DFT results

Within HSE06, Cu3In(100) (No. 139) (5.7 Å slab) is found to have a work function of 4.33 eV.
Within PBEsol, Sc6Te2Se(010) (No. 12) (3.8 Å slab) is found to have a work function of 3.16 eV.
Within HSE06, a neutral sulfur antisite on the antimony site (site 3 of 3) in a sheet of Sb6STe8 (30-site supercell) (remark: doubtful) is found to have a work function of 5.37 eV.
MnCo3Al4(110) (No. 123) (4.0 Å slab) was studied in PBEsol, where its work function equals 4.73 eV.